DFT results

Mo (110), bare, reaction Si(OH)(OtBu)3 → Si(OtBu)3* + OH* (Si(OH)(OtBu)3 = tris(tert-butoxy)(hydroxy)silane) at a full inhibitor layer of aniline (bound by aniline → C6H6N* + ½ H2; 2.6 per nm²), lateral cell area 1.54 nm², under 10 Pa of gas by transition-state theory on r2SCAN+rVV10 (remark: not checked against measurements; a product has no bond to the surface, and might desorb; an unconfirmed saddle; other bonds change too; the inhibitors move aside, over an unknown barrier; with estimated vibrations) -> log10 of net reaction events per site per second at 150 °C, disregarding competing reactions -30.5, log10 of net reaction events per site per second at 250 °C, disregarding competing reactions -25.4, log10 of net reaction events per site per second at 350 °C, disregarding competing reactions -21.9
O-WF₅*-bearing amorphous HfO₂ surface with 6.7 OH per nm², made by O-H* + WF₆ → O-WF₅* + HF, H2 adsorbed, simulation cell cross-section 1.19 nm² by transition-state theory on r2SCAN+rVV10 (remark: not checked against measurements; one patch of a glass that a learned potential made; the precursor's own reaction is doubtful) -> log10(k_des/s⁻¹) for molecular desorption at 450 °C 13.2
Ru(0001), with a quarter layer of O in hcp hollows (2×2), reaction Ru(tmm)(CO)3 → C7H5O3Ru* + H* (by C-H scission, on the surface's metal atoms; Ru(tmm)(CO)3 = tricarbonyl(trimethylenemethane)ruthenium) at a full inhibitor layer of (dimethylamino)trimethylsilane (bound by SiMe3(NMe2) → SiC3H9* + C2H6N*; 1.1 per nm²), 1.76 nm² cell, gas at 10 Pa by transition-state theory on r2SCAN+rVV10 (remark: not checked against measurements; assumes that the H is carried off; no path to this product was searched; the inhibitors move aside, over an unknown barrier; with estimated vibrations) -> log10 of net reaction events per site per second at 150 °C, disregarding competing reactions 4.2, log10 of net reaction events per site per second at 250 °C, disregarding competing reactions 4.2, log10 of net reaction events per site per second at 350 °C, disregarding competing reactions 4.1
amorphous Ta₂O₅ with 4.7 OH/nm², tricarbonyl(trimethylenemethane)ruthenium adsorbed on a full inhibitor layer of butylphosphonic acid (bound by BuPO3H2 + OH* → PC4H10O3* + H2O; 4.7 per nm²), lateral cell area 1.27 nm², under 10 Pa of gas by transition-state theory on rev-vdW-DF2//r2SCAN+rVV10 (remark: not checked against measurements; one patch of a glass that a learned potential made; the slab has a lower form; with estimated vibrations) -> log10 of the equilibrium fractional coverage by the intact molecule at 250 °C, ignoring reactions -10.2
W (110), bare, reaction HfCl4 → HfCl3* + Cl* at a full inhibitor layer of pinacolborane (bound by HBpin → BC6H12O2* + ½ H2; 2.7 per nm²), simulation cell cross-section 1.48 nm² by rev-vdW-DF2//r2SCAN+rVV10 (remark: not checked against measurements; the inhibitors move aside, over an unknown barrier) -> reaction energy from the separated reactants to the adsorbed products -0.28 eV
NH₂/H-terminated Si(100)-(2×1) (one of each per dimer, all NH₂ on the same side of the dimer row), MoO2Cl2 adsorbed, simulation cell cross-section 1.18 nm² by transition-state theory on r2SCAN+rVV10 (remark: not checked against measurements) -> activation energy for molecular desorption from the Arrhenius equation at 250 °C 1.09 eV, log10 A (s⁻¹), molecular desorption, 250 °C 18.9, log10(k_des/s⁻¹) for molecular desorption at 150 °C 5.8, log10(k_des/s⁻¹) for molecular desorption at 250 °C 8.3, log10(k_des/s⁻¹) for molecular desorption at 350 °C 10.0, log10(k_des/s⁻¹) for molecular desorption at 450 °C 11.2
Cu (111), bare, reaction Ru(chd)(CO)3 → Ru(chd)(CO)2* + CO* (Ru(chd)(CO)3 = tricarbonyl(1,3-cyclohexadiene)ruthenium) at a full inhibitor layer of acetylacetone (enol) (bound by Hacac → C5H7O2* + ½ H2; 2.7 per nm²), simulation cell cross-section 1.48 nm² by r2SCAN+rVV10 (remark: an unconfirmed saddle; the inhibitors move aside, over an unknown barrier) -> transition-state Bader charge of the reacting Ru atom 0.69 e, transition-state Bader charge of the reacting C atom 0.56 e
amorphous Al₂O₃ with 7.2 OH/nm², reaction [C6H6N]* + GaCl3 → Cl* + [C6H6N]GaCl2 at a full inhibitor layer of aniline (bound by aniline + OH* → C6H6N* + H2O; 4.5 per nm²), less one molecule per cell,, simulation cell cross-section 1.11 nm² by rev-vdW-DF2//r2SCAN+rVV10 (remark: not checked against measurements; one patch of a glass that a learned potential made; the slab has a lower form) -> reaction energy between isolated reactants and isolated products 0.23 eV
native oxide of Co metal (wurtzite CoO(0001) model, 5.7 bridging OH groups per nm²), reaction HfCl4 → HfCl3* + Cl* at a full inhibitor layer of (dimethylamino)trimethylsilane (bound by SiMe3(NMe2) + H* → SiC3H9* + C2H7N; 2.8 per nm²), simulation cell cross-section 1.40 nm² by r2SCAN+rVV10 (remark: not checked against measurements; a product has no bond to the surface, and might desorb; a surface atom is drawn up, over an unknown barrier) -> reaction energy from the separated reactants to the adsorbed products -0.29 eV
bare TiN(100) surface, reaction [C6H13BO2]* + Ru(tmm)(CO)3 → [C6H13BO2]Ru(tmm)(CO)2* + CO (Ru(tmm)(CO)3 = tricarbonyl(trimethylenemethane)ruthenium) at a full inhibitor layer of pinacolborane (bound by HBpin → HBpin*; 2.2 per nm²), simulation cell cross-section 1.78 nm² by optB88-vdW//r2SCAN+rVV10 (remark: not checked against measurements; a structure isn't fully relaxed; from a constrained structure, not a true saddle; other bonds change too) -> apparent activation energy relative to the separated reactants 3.37 eV, transition-state energy relative to the adsorbed state 3.88 eV
amorphous SiO₂ with 4.1 OH/nm², reaction O-H* + RuCpEt(CO)2 → O-RuEt(CO)2* + CpH (RuCpEt(CO)2 = dicarbonyl(cyclopentadienyl)(ethyl)ruthenium) at a full inhibitor layer of bis(dimethylamino)dimethylsilane (bound by SiMe2(NMe2)2 + H* → SiC4H12N* + C2H7N; 2.1 per nm²), lateral cell area 1.45 nm², under 10 Pa of gas by transition-state theory on ωB97M-V//r2SCAN+rVV10 (remark: not checked against measurements; an unconfirmed saddle; one patch of a glass that a learned potential made; the separated products may be too high; the slab has a lower form; with estimated vibrations) -> log10 of net reaction events per site per second at 150 °C, disregarding competing reactions -21.0, log10 of net reaction events per site per second at 250 °C, disregarding competing reactions -17.4, log10 of net reaction events per site per second at 350 °C, disregarding competing reactions -14.9
β-Si₃N₄(0001) surface with 6.0 Cl atoms and 6.0 NH groups per nm², reaction Cl* + Hf(NMe2)4 → NMe2* + HfCl(NMe2)3 (Hf(NMe2)4 = tetrakis(dimethylamido)hafnium), simulation cell cross-section 1.50 nm² by rev-vdW-DF2//r2SCAN+rVV10 (remark: not checked against measurements) -> reaction energy from the separated reactants to the adsorbed products -1.26 eV, reaction energy between isolated reactants and isolated products -0.76 eV, product desorption energy 0.50 eV
hydroxylated monoclinic ZrO2(-111), with 4.5 bridging OH per nm², carrying the product of Ru(dmbd)(CO)3 → Ru(dmbd)(CO)2* + CO, reaction Ru(dmbd)(CO)2* + H2 → Ru(dmbd)(CO)(H2)* + CO, lateral cell area 1.33 nm², under 10 Pa of gas by transition-state theory on optB88-vdW//r2SCAN+rVV10 (remark: not checked against measurements) -> lg(k/s⁻¹) for the reaction starting from the adsorbed state, 250 °C -3.6
amorphous InGaZnO4 with 6.9 OH per nm², reaction Hf(MeCp)2Me(OMe) → Hf(MeCp)2(OMe)* + Me* (with one of the surface's OH pulled off it and onto the Hf in the product's settled form, so that the unit has no bond to the surface; Hf(MeCp)2Me(OMe) = methoxo(methyl)bis(methylcyclopentadienyl)hafnium), 1.16 nm² cell, gas at 10 Pa by transition-state theory on ωB97M-V//r2SCAN+rVV10 (remark: r2SCAN+rVV10 missed its lab check on sticking probabilities; a product has no bond to the surface, and might desorb; one patch of a glass that a learned potential made; the product can fall back, so it assumes a further step that takes 1 s; the slab has a lower form; with estimated vibrations) -> log10 of net reaction events per site per second at 150 °C, disregarding competing reactions 4.1, log10 of net reaction events per site per second at 250 °C, disregarding competing reactions 3.7, log10 of net reaction events per site per second at 350 °C, disregarding competing reactions 0.7, log10 of net reaction events per site per second at 450 °C, disregarding competing reactions -2.0
theta-TaN(0001), NH-terminated, with NH filling all sites of the next N layer, reaction N-H* + MoO2Cl2 → N-MoO2Cl* + HCl, lateral cell area 0.89 nm², under 10 Pa of gas by transition-state theory on optB88-vdW//r2SCAN+rVV10 (remark: r2SCAN+rVV10 missed its lab check on sticking probabilities; its electronic state is in doubt; with estimated vibrations) -> log10 of the reaction probability per surface collision at 250 °C -6.7
Cu2O(100) with 5.6 bridging OH per nm² (a model of copper's native oxide), reaction O-[C6H11]* + Ru(EtCp)2 → O-Ru(EtCp)* + [C6H11]EtCp (Ru(EtCp)2 = bis(ethylcyclopentadienyl)ruthenium) at a full inhibitor layer of 3-hexyne (bound by hexyne + H* → C6H11*; 2.8 per nm²), less one molecule per cell,, 1.43 nm² cell by rev-vdW-DF2//r2SCAN+rVV10 (remark: not checked against measurements; from a constrained structure, not a true saddle) -> apparent activation energy relative to the separated reactants 2.99 eV, transition-state energy relative to the adsorbed state 3.92 eV